DFT results

Formula & System & Functional & Remark & on-site force constant of Ar along the softest direction [eV/Å²] & on-site force constant of Ar along the intermediate principal axis [eV/Å²] & on-site spring constant k$_{max}$ of argon in the direction of greatest stiffness [eV/Å²] \\
\hline
diamond (C) & $\mathrm{Ar_{i}}$ center, neutral & GGA-PBEsol & from a small supercell, whose images affect the defect strongly & 17.9 & 57.8 & 79.7 \\